Simulation summary

| crystal | system | theory | remark | result |
|---|---|---|---|---|
| the aqueous equilibrium [AuI2]⁻ + I⁻ ⇌ [AuI3]²⁻ | - | ωB97M-V/SMD//B3LYP-D4 with 12 explicit outer waters | this method missed its lab check; the method's mean absolute error on like measurements is 1.8 log units; a species often fell apart among outer waters | common logarithm of the equilibrium binding constant at 25 °C -4.9; standard free energy of reaction (ΔG°_r, 25 °C) 28.2 kJ mol⁻¹ |
| aqueous complexation reaction [Ir(NH3)2(H2O)4]3+ + NH3 = [Ir(NH3)3(H2O)3]3+ + H2O | - | PBE0-D3(BJ)/SMD//B3LYP-D4 with no outer waters | the same calculation in ωB97M-V/SMD missed its lab check; the method's mean absolute error on like measurements is 8.8 log units | common logarithm of the equilibrium binding constant at 25 °C 15.1 |
| anation of [Mn(H2O)6]³⁺ by HO2⁻ in aqueous medium to yield [Mn(HO2)(H2O)5]²⁺ and H2O | ligand, in any protonation state: peroxide | ωB97M-V/SMD//B3LYP-D4 with 12 explicit outer waters | this method missed its lab check; the method's mean absolute error on like measurements is 1.8 log units; spin-contaminated | common logarithm of the equilibrium binding constant at 25 °C 13.9; standard free energy of reaction (ΔG°_r, 25 °C) -79.3 kJ mol⁻¹ |
| complex formation equilibrium [Bi(H2O)8]³⁺ + SO4²⁻ ⇄ [Bi(SO4)(H2O)6]⁺ + 2 H2O in aqueous medium | ligand, in any protonation state: sulfate | PBE0-D3(BJ)/SMD//B3LYP-D4 with no outer waters | the same calculation in ωB97M-V/SMD missed its lab check; the method's mean absolute error on like measurements is 8.8 log units | common logarithm of the equilibrium binding constant at 25 °C 15.5 |
| stepwise complex formation reaction [ZrF2(H2O)6]²⁺ + F⁻ ⇌ [ZrF3(H2O)5]⁺ + H2O in aqueous medium | - | ωB97M-V/C-PCM//B3LYP-D4 with no outer waters | the same calculation in ωB97M-V/SMD missed its lab check | common logarithm of the equilibrium binding constant at 25 °C 25.1 |
| complex formation equilibrium [Ga(H2O)6]³⁺ + C2H2O2S²⁻ ⇄ [Ga(C2H2O2S)(H2O)4]⁺ + 2 H2O in aqueous medium | ligand, in any protonation state: thioglycolate | PBE0-D3(BJ)/SMD//B3LYP-D4 with no outer waters | the same calculation in ωB97M-V/SMD missed its lab check; the method's mean absolute error on like measurements is 8.8 log units | common logarithm of the equilibrium binding constant at 25 °C 37.7 |
| stepwise complex formation reaction [TiCl(H2O)5]²⁺ + Cl⁻ ⇌ [TiCl2(H2O)4]⁺ + H2O in aqueous medium | - | r²SCAN-D4/SMD//B3LYP-D4 with no outer waters | the same calculation in ωB97M-V/SMD missed its lab check; the method's mean absolute error on like measurements is 8.8 log units | common logarithm of the equilibrium binding constant at 25 °C 7.9 |
| reaction [TiF5(H2O)]⁻ + F⁻ ⇌ [TiF6]²⁻ + H2O in aqueous solution | - | DLPNO-CCSD(T)/CBS//B3LYP-D4 plus ωB97M-V/SMD solvation with no outer waters | the same calculation in ωB97M-V/SMD missed its lab check; the method's mean absolute error on like measurements is 9.5 log units | common logarithm of the equilibrium binding constant at 25 °C 16.2 |
| reaction [Zn(H2O)6]²⁺ + C7H5N2⁻ ⇌ [Zn(C7H6N2)(OH)(H2O)2]⁺ + 3 H2O in aqueous solution | ligand, in any protonation state: benzimidazole | r²SCAN-D4/SMD//B3LYP-D4 with 12 explicit outer waters | the same calculation in ωB97M-V/SMD missed its lab check; the method's mean absolute error on like measurements is 1.9 log units | common logarithm of the equilibrium binding constant at 25 °C 9.6 |
| solution-phase equilibrium C5H5N + [Cu(H2O)6]²⁺ ⇌ [Cu(C5H5N)(H2O)4]²⁺ + 2 H2O (solvent: water) | ligand, in any protonation state: pyridine | PBE0-D3(BJ)/SMD//B3LYP-D4 with 12 explicit outer waters | the same calculation in ωB97M-V/SMD missed its lab check; the method's mean absolute error on like measurements is 2.2 log units | common logarithm of the equilibrium binding constant at 25 °C 7.5 |
| the aqueous equilibrium [Co(H2O)6]²⁺ + H2NSO3⁻ ⇌ [Co(H2NSO3)(H2O)5]⁺ + H2O | ligand, in any protonation state: sulfamate | PBE0-D3(BJ)/SMD//B3LYP-D4 with no outer waters | the same calculation in ωB97M-V/SMD missed its lab check; the method's mean absolute error on like measurements is 8.8 log units | common logarithm of the equilibrium binding constant at 25 °C 3.5 |
| anation of [In(H2O)6]³⁺ by C2H2N3⁻ in aqueous medium to yield [In(C2H3N3)(OH)(H2O)4]²⁺ and H2O | ligand, in any protonation state: 1,2,3-triazole | ωB97M-V/SMD//B3LYP-D4 with no outer waters | this method missed its lab check; the method's mean absolute error on like measurements is 8.1 log units | common logarithm of the equilibrium binding constant at 25 °C 15.5; standard free energy of reaction (ΔG°_r, 25 °C) -88.5 kJ mol⁻¹ |
| anation of [In(H2O)6]³⁺ by HO2⁻ in aqueous medium to yield [In(HO2)(H2O)5]²⁺ and H2O | ligand, in any protonation state: peroxide | ωB97M-V/C-PCM//B3LYP-D4 with no outer waters | the same calculation in ωB97M-V/SMD missed its lab check | common logarithm of the equilibrium binding constant at 25 °C 28.3 |
| reaction [PtCl(H2O)3]⁺ + Cl⁻ ⇌ [PtCl2(H2O)2] + H2O in aqueous solution | - | PBE0-D3(BJ)/SMD//B3LYP-D4 with no outer waters | the same calculation in ωB97M-V/SMD missed its lab check; the method's mean absolute error on like measurements is 8.8 log units | common logarithm of the equilibrium binding constant at 25 °C 15.8 |
| reaction [CoCl(H2O)5]⁺ + Cl⁻ ⇌ [CoCl2(H2O)4] + H2O in aqueous solution | - | r²SCAN-D4/SMD//B3LYP-D4 with no outer waters | the same calculation in ωB97M-V/SMD missed its lab check; the method's mean absolute error on like measurements is 8.8 log units | common logarithm of the equilibrium binding constant at 25 °C 7.0 |
| the aqueous equilibrium [Bi(H2O)8]³⁺ + C2H7NO ⇌ [Bi(C2H8NO)(OH)(H2O)5]³⁺ + 2 H2O | ligand, in any protonation state: ethanolamine | ωB97M-V/C-PCM//B3LYP-D4 with no outer waters | the same calculation in ωB97M-V/SMD missed its lab check | common logarithm of the equilibrium binding constant at 25 °C 9.2 |
| aqueous complexation reaction [Au(H2O)4]3+ + C2H3N3 = [Au(C2H3N3)(H2O)3]3+ + H2O | ligand, in any protonation state: 1,2,4-triazole | ωB97M-V/C-PCM//B3LYP-D4 with no outer waters | the same calculation in ωB97M-V/SMD missed its lab check | common logarithm of the equilibrium binding constant at 25 °C 24.0 |
| aqueous equilibrium [ZrF6]²⁻ + F⁻ ⇌ [ZrF7]³⁻ | - | ωB97M-V/C-PCM//B3LYP-D4 with no outer waters | the same calculation in ωB97M-V/SMD missed its lab check | common logarithm of the equilibrium binding constant at 25 °C -3.9 |
| solution-phase equilibrium NH2OH + [Pb(NH2OH)(H2O)5]²⁺ ⇌ [Pb(NH2OH)2(H2O)3]²⁺ + 2 H2O (solvent: water) | ligand, in any protonation state: hydroxylamine | PBE0-D3(BJ)/SMD//B3LYP-D4 with no outer waters | the same calculation in ωB97M-V/SMD missed its lab check; the method's mean absolute error on like measurements is 8.8 log units | common logarithm of the equilibrium binding constant at 25 °C 4.3 |
| [Pt(H2O)4]^2+ + NH3 <=> [Pt(NH3)(H2O)3]^2+ + H2O (aqueous) | - | LC-ωPBE-D3(BJ)/SMD//B3LYP-D4 with no outer waters | the same calculation in ωB97M-V/SMD missed its lab check; the method's mean absolute error on like measurements is 8.8 log units | common logarithm of the equilibrium binding constant at 25 °C 17.5 |
| binding of F⁻ to [CrF3(H2O)3] in water to give [CrF4(H2O)2]⁻ and H2O | - | ωB97M-V/C-PCM//B3LYP-D4 with no outer waters | the same calculation in ωB97M-V/SMD missed its lab check; a structure keeps a stray imaginary mode | common logarithm of the equilibrium binding constant at 25 °C 16.0 |
| stepwise complex formation reaction [MnCl(H2O)5]²⁺ + Cl⁻ ⇌ [MnCl2(H2O)4]⁺ + H2O in aqueous medium | - | ωB97M-V/C-PCM//B3LYP-D4 with no outer waters | the same calculation in ωB97M-V/SMD missed its lab check | common logarithm of the equilibrium binding constant at 25 °C 14.6 |
| aqueous complexation reaction [Y(H2O)8]3+ + NH3 = [Y(NH3)(H2O)7]3+ + H2O | - | ωB97M-V/C-PCM//B3LYP-D4 with no outer waters | the same calculation in ωB97M-V/SMD missed its lab check | common logarithm of the equilibrium binding constant at 25 °C 1.4 |
| the aqueous equilibrium [MnF3(H2O)3] + F⁻ ⇌ [MnF4(H2O)2]⁻ + H2O | - | ωB97M-V/C-PCM//B3LYP-D4 with no outer waters | the same calculation in ωB97M-V/SMD missed its lab check | common logarithm of the equilibrium binding constant at 25 °C 15.4 |
| the aqueous equilibrium [SiF5(H2O)]⁻ + F⁻ ⇌ [SiF6]²⁻ + H2O | - | PBE0-D3(BJ)/SMD//B3LYP-D4 with no outer waters | the same calculation in ωB97M-V/SMD missed its lab check; the method's mean absolute error on like measurements is 8.8 log units | common logarithm of the equilibrium binding constant at 25 °C 15.3 |
| displacement of one H2O from aqueous [In(H2O)6]³⁺ by Br⁻ to form [InBr(H2O)5]²⁺ | - | ωB97M-V/SMD//B3LYP-D4 with 12 explicit outer waters | this method missed its lab check; the method's mean absolute error on like measurements is 1.8 log units | common logarithm of the equilibrium binding constant at 25 °C 2.4; standard free energy of reaction (ΔG°_r, 25 °C) -13.8 kJ mol⁻¹ |
| [Cu(H2O)4]⁺(aq) + C2H4NO2⁻(aq) ⇌ [Cu(C2H4NO2)(H2O)](aq) + 3 H2O | ligand, in any protonation state: glycinate | r²SCAN-D4/SMD//B3LYP-D4 with no outer waters | the same calculation in ωB97M-V/SMD missed its lab check; the method's mean absolute error on like measurements is 8.8 log units | common logarithm of the equilibrium binding constant at 25 °C 13.1 |
| solution-phase equilibrium C2H8N2 + [Zn(H2O)6]²⁺ ⇌ [Zn(C2H8N2)(H2O)4]²⁺ + 2 H2O (solvent: water) | ligand, in any protonation state: ethylenediamine | r²SCAN-D4/SMD//B3LYP-D4 with no outer waters | the same calculation in ωB97M-V/SMD missed its lab check; the method's mean absolute error on like measurements is 8.8 log units | common logarithm of the equilibrium binding constant at 25 °C 11.1 |
| [PbCl(H2O)3]⁺(aq) + Cl⁻(aq) ⇌ [PbCl2(H2O)](aq) + 2 H2O | - | ωB97M-V/C-PCM//B3LYP-D4 with no outer waters | the same calculation in ωB97M-V/SMD missed its lab check | common logarithm of the equilibrium binding constant at 25 °C 6.7 |
| the aqueous equilibrium [NbF6]⁻ + F⁻ ⇌ [NbF7]²⁻ | - | r²SCAN-D4/SMD//B3LYP-D4 with no outer waters | the same calculation in ωB97M-V/SMD missed its lab check; the method's mean absolute error on like measurements is 8.8 log units | common logarithm of the equilibrium binding constant at 25 °C 9.0 |
| reaction [Au(H2O)2]⁺ + C2H3N3 ⇌ [Au(C2H3N3)(H2O)]⁺ + H2O in aqueous solution | ligand, in any protonation state: 1,2,4-triazole | r²SCAN-D4/SMD//B3LYP-D4 with no outer waters | the same calculation in ωB97M-V/SMD missed its lab check; the method's mean absolute error on like measurements is 8.8 log units | common logarithm of the equilibrium binding constant at 25 °C 11.6 |
| aqueous equilibrium [Au(S2O3)(H2O)]⁻ + S2O3²⁻ ⇌ [Au(S2O3)2]³⁻ + H2O | ligand, in any protonation state: thiosulfate | ωB97M-V/C-PCM//B3LYP-D4 with no outer waters | the same calculation in ωB97M-V/SMD missed its lab check | common logarithm of the equilibrium binding constant at 25 °C 16.9 |